Computed values

- trigonal B₃As₂Sb (P3m1), -0.75% equibiaxial strain in (101̄0): r²SCAN strain energy 1.773 meV atom⁻¹, avg. in-plane stress (+ = tension) -2.470 GPa
- anatase titanium(IV) oxide (I4₁/amd), +1.5% uniaxial deformation along [110], cell otherwise fixed: PET-MAD-S 1.6 (machine-learned potential) strain energy 2.246 meV atom⁻¹, axial stress under uniaxial loading (tensile positive) 4.217 GPa
- trigonal ScInN₂ (P3m1), -1.5% uniaxial deformation along [11̄00]: PET-OMat-S (machine-learned potential) strain energy 1.527 meV atom⁻¹, axial stress under uniaxial loading (tensile positive) -2.135 GPa
- monoclinic InGaAl₂P₂Sb₂ (P2), +2.4% equibiaxial strain in (001): r²SCAN strain energy 8.896 meV atom⁻¹, avg. in-plane stress (+ = tension) 2.234 GPa
- scheelite-type lutetium vanadate, applied [100]–[001] shear of +3%: GGA-PBEsol strain energy 1.843 meV atom⁻¹, shear stress component 1.756 GPa
- antiperovskite Sr₃SnO, -1.6% uniaxial deformation along [001]: r²SCAN strain energy 1.853 meV atom⁻¹, axial stress under uniaxial loading (tensile positive) -1.414 GPa
- alpha-cristobalite silicon(IV) oxide (P4₁2₁2), +1% equibiaxial strain in (110): BEEF-vdW strain energy 0.103 meV atom⁻¹, avg. in-plane stress (+ = tension) 0.502 GPa
- MgCdZnO3 (P-3m1), -3% uniaxial strain along [0001], other dimensions held: r2SCAN-L strain energy 9.346 meV atom⁻¹, axial stress under uniaxial loading (tensile positive) -8.822 GPa
- vacancy-ordered double perovskite Rb2SnCl6 (Fm-3m), +2% uniaxial strain along [001], other dimensions held: GGA-PBEsol strain energy 0.660 meV atom⁻¹, axial stress under uniaxial loading (tensile positive) 0.360 GPa
- tetragonal TiGeO₄ (I4̄m2), -2.4% equibiaxial strain in (001): rev-vdW-DF2 strain energy 11.08 meV atom⁻¹, avg. in-plane stress (+ = tension) -6.656 GPa
- half-Heusler ZrNiGe, ε_biax = +3% in the (001) plane, all other strains zero: PET-OMat-S (machine-learned potential) strain energy 28.00 meV atom⁻¹, avg. in-plane stress (+ = tension) 8.051 GPa
- InAl3SbAs3 (P3m1), +3% biaxial strain in the (10-10) plane: PET-OMat-S (machine-learned potential) strain energy 16.27 meV atom⁻¹, avg. in-plane stress (+ = tension) 3.137 GPa
- rhombohedral CdZn₄Se₂Te₃ (R3m), +2% uniaxial deformation along [11̄00], cell otherwise fixed: PET-OMat-S (machine-learned potential) strain energy 2.538 meV atom⁻¹, axial stress under uniaxial loading (tensile positive) 1.407 GPa
- tetragonal In₂AlNAs₂ (I4̄m2), +0.5% equibiaxial strain in (001): PET-OMat-S (machine-learned potential) strain energy 0.370 meV atom⁻¹, avg. in-plane stress (+ = tension) 0.517 GPa
- orthorhombic CoMo₃ (Immm), +0.5% uniaxial deformation along [001]: EAM (force field) strain energy 0.257 meV atom⁻¹, axial stress under uniaxial loading (tensile positive) 1.109 GPa
- orthorhombic indium orthotantalate (Cmmm), -1% uniaxial deformation along [100]: PET-OMat-S (machine-learned potential) strain energy 1.581 meV atom⁻¹, axial stress under uniaxial loading (tensile positive) -3.976 GPa
- In2GaAlSb3As (P1), +2% biaxial strain in the (001) plane: r²SCAN strain energy 5.779 meV atom⁻¹, avg. in-plane stress (+ = tension) 1.495 GPa
- rock-salt gallium mononitride, -2% equibiaxial strain in (111): r²SCAN strain energy 15.17 meV atom⁻¹, avg. in-plane stress (+ = tension) -13.46 GPa
- trigonal SiSn (P3m1), ε_biax = +2.4% in the (101̄0) plane, all other strains zero: SevenNet-0 (machine-learned potential) strain energy 10.35 meV atom⁻¹, avg. in-plane stress (+ = tension) 2.466 GPa
- trigonal PtPd₂ (P3̄m1), +1% equibiaxial strain in (0001): EAM (force field) strain energy 3.125 meV atom⁻¹, avg. in-plane stress (+ = tension) 3.325 GPa
- zinc-blende AlP (F-43m), -1.5% biaxial strain in the (111) plane: PET-OMAD-S (machine-learned potential) strain energy 5.179 meV atom⁻¹, avg. in-plane stress (+ = tension) -2.745 GPa
- monoclinic ScGaN₂ (Cm), +2% uniaxial deformation along [010], cell otherwise fixed: PET-OMAD-S (machine-learned potential) strain energy 3.900 meV atom⁻¹, axial stress under uniaxial loading (tensile positive) 4.962 GPa
- tetragonal strontium orthogermanate (I4/mmm), +1% equibiaxial strain in (001): PET-MAD-S 1.6 (machine-learned potential) strain energy 1.703 meV atom⁻¹, avg. in-plane stress (+ = tension) 2.057 GPa
- tetragonal Ag₂Au (I4/mmm), ε_biax = +3% in the (001) plane, all other strains zero: MACE-MPA-0 (machine-learned potential) strain energy 17.60 meV atom⁻¹, avg. in-plane stress (+ = tension) 4.737 GPa
- rhombohedral PbCdSe₂ (R3̄m), +2% uniaxial deformation along [0001]: GGA-PBEsol strain energy 1.575 meV atom⁻¹, axial stress under uniaxial loading (tensile positive) 1.082 GPa
- orthorhombic K₂CaH₃F (Immm), +1% equibiaxial strain in (001): LDA strain energy 0.860 meV atom⁻¹, avg. in-plane stress (+ = tension) 0.766 GPa
- rhombohedral ZnCd₄S₂Se₃ (R3m), +1% equibiaxial strain in (0001): PET-OMAD-S (machine-learned potential) strain energy 1.458 meV atom⁻¹, avg. in-plane stress (+ = tension) 0.889 GPa
- In3Ga2P4As (Imm2), -1.5% biaxial strain in the (001) plane: GGA-PBEsol strain energy 3.465 meV atom⁻¹, avg. in-plane stress (+ = tension) -1.588 GPa
- trirutile MgBi₂O₆, +3% uniaxial deformation along [001]: AM05 strain energy 6.783 meV atom⁻¹, axial stress under uniaxial loading (tensile positive) 5.691 GPa
- tetragonal RuIn₃ (P4₂/mnm), ε_biax = +2.4% in the (110) plane, all other strains zero: PET-OMat-S (machine-learned potential) strain energy 15.06 meV atom⁻¹, avg. in-plane stress (+ = tension) 4.117 GPa
- monoclinic Mg₃Zn₃S₂Se₄ (Cm), +2% uniaxial deformation along [010]: GGA-PBEsol strain energy 1.692 meV atom⁻¹, axial stress under uniaxial loading (tensile positive) 1.168 GPa
- 3C-carborundum (F4̄3m), ε_biax = +4.5% in the (111) plane, all other strains zero: GFN1-xTB (tight binding) strain energy 67.66 meV atom⁻¹, avg. in-plane stress (+ = tension) 19.36 GPa